DFT results

compound; case; functional; remark; result
bare β-Si3N4 (0001) surface; "surface Si atom (bonded to 3 N, and to Cl of the adsorbate; 0.3 Å below the adsorbate-free surface's top heavy atom; Si-N 1.70 to 1.76 Å, Si-adsorbate Cl 2.08 Å) beside intact adsorbed TaCl5, adsorption density 0.67 nm⁻²"; r2SCAN ΔSCF on r2SCAN+rVV10 geometries; "its lab check passed, but had no case like this; the surface is metastable, as it has a lower form; partly dissociated, with a bond stretched by over 18%"; "Si 2p3/2 core-level binding energy (CLBE, from the surface's pre-adsorption vacuum level, aligned to one measured peak) 108.08 eV; ΔEB(Si 2p3/2) relative to the substrate line 1.27 eV; Si 2p3/2 core-level shift excluding final-state screening, relative to the same line of the substrate 1.39 eV; Si 2p3/2 final-state shift vs. the substrate line -0.12 eV"
adsorbate-free Mo (110) facet; Si atom (bonded to C and 3 Cl) of intact adsorbed SiMeCl3, adsorption density 0.89 nm⁻²; PBEsol ΔSCF on r2SCAN+rVV10 geometries; "its lab check passed, but had no case like this; at best metastable, as a reacted form is lower"; binding energy of the Si 2p3/2 photoemission line (zero at the Fermi level, calibrated using one measured line) 102.75 eV
clean MgO(100) surface; Si atom (bonded to 2 H and 2 I, and to O of the surface) of intact adsorbed SiH2I2, adsorption density 0.71 nm⁻²; r2SCAN ΔSCF on r2SCAN+rVV10 geometries; its lab check passed, but had no case like this; Si 2p3/2 core-level binding energy (CLBE, from the surface's pre-adsorption vacuum level, aligned to one measured peak) 106.05 eV
Si(100)-(2×1):H,OH with one of each on every dimer and all OH along the same edge of the row; "Si atom (in C4H12NSi; bonded to 2 H and N, and to O of the surface) of the adsorbed product of the step O-H* + SiH2(NEt2)2 → O-SiH2(NEt2)* + HNEt2, adsorption density 0.85 nm⁻²"; HSE06 ΔSCF on r2SCAN+rVV10 geometries; "its lab check passed, but had no case like this; the surface is metastable, as it has a lower form; the product may have lower forms"; "Si 2p3/2 core-level binding energy (CLBE, from the surface's pre-adsorption vacuum level, aligned to one measured peak) 106.15 eV; ΔEB(Si 2p3/2) relative to the substrate line 2.46 eV"
clean C54 TiSi2(001) surface; "surface Si atom (bonded to Si and 4 Ti, and to Hf of the adsorbate; level with the adsorbate-free surface's top heavy atom; one of 2 alike) beside intact adsorbed Hf(NEtMe)4, adsorption density 0.64 nm⁻²"; PBEsol ΔSCF on r2SCAN+rVV10 geometries; "its lab check passed, but had no case like this; the thin slab distorts; the surface is metastable, as it has a lower form"; "binding energy of the Si 2p3/2 photoemission line (zero at the Fermi level, calibrated using one measured line) 99.16 eV; ΔEB(Si 2p3/2) relative to the substrate line 0.00 eV"
bare NiSi(010), in the setting Pnma, whose b is the shortest axis; "surface Si atom (bonded to 4 Ni and Si, and to Zr of the adsorbate; 0.2 Å above the adsorbate-free surface's top heavy atom) beside intact adsorbed Zr(NMe2)4, coverage 0.44 per nm²"; r2SCAN ΔSCF on r2SCAN+rVV10 geometries; "its lab check passed, but had no case like this; the thin slab distorts; the surface is metastable, as it has a lower form; partly dissociated, with a bond stretched by over 18%"; "binding energy of the Si 2p3/2 photoemission line (zero at the Fermi level, calibrated using one measured line) 98.62 eV; ΔEB(Si 2p3/2) relative to the substrate line -0.95 eV; Si 2p3/2 core-level shift excluding final-state screening, relative to the same line of the substrate -0.77 eV; Si 2p3/2 final-state shift vs. the substrate line -0.18 eV"
TaN(100) (cubic, clean, distorted); Si atom (bonded to 3 Cl, and to Ta of the surface) of intact adsorbed Si2Cl6, adsorption density 0.65 nm⁻²; PBEsol ΔSCF on r2SCAN+rVV10 geometries; "its lab check passed, but had no case like this; the thin slab distorts; the surface is metastable, as it has a lower form; partly dissociated, with a bond stretched by over 18%; the slab is probably too thin, so it may be 0.4 eV off"; binding energy of the Si 2p3/2 photoemission line (zero at the Fermi level, calibrated using one measured line) 101.95 eV
F/a-HfO2 at 6.7 F atoms nm⁻²; "Si atom (bonded to 3 H and N; one of 3 alike) of intact adsorbed trisilylamine, adsorption density 0.84 nm⁻²"; r2SCAN ΔSCF on r2SCAN+rVV10 geometries; "its lab check passed, but had no case like this; one small patch, and a learned potential made the glass; the surface is metastable, as it has a lower form"; Si 2p3/2 core-level binding energy (CLBE, from the surface's pre-adsorption vacuum level, aligned to one measured peak) 107.43 eV
bare Ge(100) in the p(2×2) buckled-dimer reconstruction; Si atom (bonded to 3 H and N) of intact adsorbed SiH3(NiPr2), adsorption density 0.78 nm⁻²; HSE06 ΔSCF on r2SCAN+rVV10 geometries; its lab check passed, but had no case like this; Si 2p3/2 core-level binding energy (CLBE, from the surface's pre-adsorption vacuum level, aligned to one measured peak) 106.09 eV
adsorbate-free hexagonal La2O3(0001); Si atom (bonded to 3 C and Cl) of intact adsorbed SiMe3Cl, adsorption density 0.83 nm⁻²; r2SCAN ΔSCF on r2SCAN+rVV10 geometries; "its lab check passed, but had no case like this; at best metastable, as a reacted form is lower; a little less sure, as it converged slowly"; Si 2p3/2 core-level binding energy (CLBE, from the surface's pre-adsorption vacuum level, aligned to one measured peak) 106.43 eV
Si0.5Ge0.5(100)-(2×1) slab whose dimer atoms each carry one Cl; "surface Si atom (bonded to 3 Ge, and to O of the adsorbate; 3.2 Å below the adsorbate-free surface's top heavy atom) beside reacted O2 (split into 2 × O (on Si)), adsorption density 0.82 nm⁻²"; PBEsol ΔSCF on r2SCAN+rVV10 geometries; "one random arrangement of the alloy; other products may be lower"; "Si 2p3/2 core-level binding energy (CLBE, from the surface's pre-adsorption vacuum level, aligned to one measured peak) 105.98 eV; ΔEB(Si 2p3/2) relative to the substrate line 0.62 eV"
bare Pt(111); "Si atom (in SiH; bonded to H, and to 3 Pt of the surface; one of 2 alike) of reacted Si2H6 (split into 2 × SiH (on Pt) and 4 × H (on Pt)), coverage 0.94 per nm²"; r2SCAN ΔSCF on r2SCAN+rVV10 geometries; "its lab check passed, but had no case like this; other products may be lower"; binding energy of the Si 2p3/2 photoemission line (zero at the Fermi level, calibrated using one measured line) 99.69 eV
adsorbate-free W (110) facet; Si atom (bonded to N and 3 C) of intact adsorbed SiMe3(NEt2), adsorption density 0.88 nm⁻²; PBEsol ΔSCF on r2SCAN+rVV10 geometries; "its lab check passed, but had no case like this; the hole is probably overscreened in this small cell"; binding energy of the Si 2p3/2 photoemission line (zero at the Fermi level, calibrated using one measured line) 101.18 eV
F/a-SiO2 at 4.1 F atoms nm⁻²; "surface Si atom (bonded to 4 O, and to C of the adsorbate; 2.9 Å below the adsorbate-free surface's top heavy atom) beside intact adsorbed 1,3-dimethylimidazol-2-ylidene, adsorption density 0.69 nm⁻²"; PBEsol ΔSCF on r2SCAN+rVV10 geometries; "its lab check passed, but had no case like this; one small patch, and a learned potential made the glass; the surface is metastable, as it has a lower form"; "Si 2p3/2 core-level binding energy (CLBE, from the surface's pre-adsorption vacuum level, aligned to one measured peak) 108.67 eV; ΔEB(Si 2p3/2) relative to the substrate line -0.58 eV"
adsorbate-free Co (0001) facet; "Si atom (in ClHSi; bonded to H and Cl, and to 3 Co of the surface) of reacted SiH3Cl (split into ClH2Si (on Co) and H (on Co)), adsorption density 1.19 nm⁻²"; RPBE ΔSCF on r2SCAN+rVV10 geometries; "its lab check passed, but had no case like this; other products may be lower"; binding energy of the Si 2p3/2 photoemission line (zero at the Fermi level, calibrated using one measured line) 100.31 eV
hydroxyl-covered α-Al2O3(0001) bearing 5.1 bridging and 5.1 terminal OH per nm²; "Si atom (in C3H9Si; bonded to 3 C, and to O of the surface) of the adsorbed product of the step O-H* + SiMe3(NMe2) → O-SiMe3* + HNMe2, adsorption density 0.73 nm⁻²"; r2SCAN ΔSCF on r2SCAN+rVV10 geometries; "its lab check passed, but had no case like this; the product may have lower forms"; Si 2p3/2 core-level binding energy (CLBE, from the surface's pre-adsorption vacuum level, aligned to one measured peak) 105.73 eV